{"formula": "orthorhombic InHg2CsTe4", "sg": "I222, #23", "case": "neutral Hg self-interstitial, 32-atom cell, from the pure elements", "xc": "HSE06 hybrid DFT", "remark": "doubtful: it includes the strain energy of another functional's geometry", "energy of formation [eV]": 0.07}
{"formula": "monoclinic Ge7Si5", "sg": "Pm, #6", "case": "neutral Ge vacancy (site 1 of 7), 24-atom cell, Ge-rich", "xc": "DFT (PBEsol)", "energy of formation [eV]": 2.74}
{"formula": "SrMg9Y2", "sg": "R-3m", "case": "neutral Y vacancy, 48-atom cell, from the pure elements", "xc": "r2SCAN meta-GGA", "energy of formation [eV]": 2.10}
{"formula": "NiGaAlO4", "sg": "Imma", "case": "neutral O vacancy (next to 1 Al, 1 Ga and 2 Ni), 28-atom cell, from the pure elements", "xc": "r2SCAN meta-GGA", "remark": "not the ground state", "energy of formation [eV]": 4.85}
{"formula": "trigonal Bi2In6Ni", "sg": "P31m, #157", "case": "neutral Bi self-interstitial, 27-atom cell, from the pure elements", "xc": "DFT (PBEsol)", "remark": "doubtful: the cell, or its vacuum, may be too small for this result", "energy of formation [eV]": 0.25}
{"formula": "Ba3Ga4Si2", "sg": "C2/m", "case": "neutral Si vacancy, 27-atom cell, from the pure elements", "xc": "SevenNet-0 (machine-learned potential)", "energy of formation [eV]": 0.99}
{"formula": "AgCu2Zn3", "sg": "P4/mmm", "case": "neutral Cu vacancy, 24-atom cell, from the pure elements", "xc": "r2SCAN+rVV10", "energy of formation [eV]": 0.74}
{"formula": "tetragonal AgCoZr4", "sg": "P4/mmm, #123", "case": "neutral Ag vacancy, 24-atom cell, from the pure elements", "xc": "r2SCAN meta-GGA", "energy of formation [eV]": 1.52}
{"formula": "SrLa2Rh9", "sg": "R-3m", "case": "neutral Rh vacancy (site 1 of 3), 36-atom cell, from the pure elements", "xc": "DFT (PBEsol)", "energy of formation [eV]": 1.67}
{"formula": "orthorhombic Ti4Pb3SrO12", "sg": "Amm2, #38", "case": "neutral O self-interstitial, 40-atom cell, from the pure elements", "xc": "optB88-vdW", "remark": "doubtful: it includes the strain energy of another functional's geometry", "energy of formation [eV]": 1.29}
{"formula": "monoclinic Sn3Ge8Si", "sg": "Cm, #8", "case": "neutral Sn self-interstitial, 36-atom cell, from the pure elements", "xc": "HSE06 hybrid DFT", "remark": "doubtful: it includes the strain energy of another functional's geometry", "energy of formation [eV]": 3.40}
{"formula": "La2Pt4AlGe3", "sg": "P-4m2", "case": "neutral La vacancy, 30-atom cell, from the pure elements", "xc": "r2SCAN meta-GGA", "energy of formation [eV]": 4.55}
{"formula": "monoclinic In2Ag6Au", "sg": "C2/m, #12", "case": "neutral Ag-on-In antisite, 36-atom cell, from the pure elements", "xc": "DFT-LDA", "remark": "doubtful: it includes the strain energy of another functional's geometry", "energy of formation [eV]": 0.53}
{"formula": "rhombohedral InIrMg2O6", "sg": "R3, #146", "case": "neutral Mg vacancy (site 2 of 2), 40-atom cell, from the pure elements", "xc": "SevenNet-0+D3(BJ) (machine-learned potential)", "remark": "not the ground state", "energy of formation [eV]": 6.16}
{"formula": "monoclinic Hf8C4N3", "sg": "C2/m, #12", "case": "neutral O interstitial defect, 30-atom cell, from the pure elements", "xc": "HSE06 hybrid DFT", "remark": "doubtful: it includes the strain energy of another functional's geometry", "energy of formation [eV]": -4.76}
{"formula": "monoclinic In6TeS2Se3", "sg": "Cm, #8", "case": "neutral Te-on-S antisite (site 2 of 2), 36-atom cell, from the pure elements", "xc": "PET-OMAD-S+D3(BJ) (machine-learned potential)", "energy of formation [eV]": 0.87}